{"compound": "MoSeTe", "space_group": "R3m", "system": "temp. 300 K", "method": "r2SCAN+rVV10", "median phonon mean free path for heat conduction [nm]": 110, "v_median of heat-carrying phonons [km/s]": 2.5, "median phonon scattering time for heat-carrying modes [ps]": 32}